| Formula | Space group | System | Theory | Specific surface energy [J/m2] |
|---|---|---|---|---|
| GaTi3N4 | Pm-3m | (110) surface | r2SCAN+rVV10 | 1.31 |
| Li2C2O4 | P21/c | (10-1) surface | r²SCAN | 0.29 |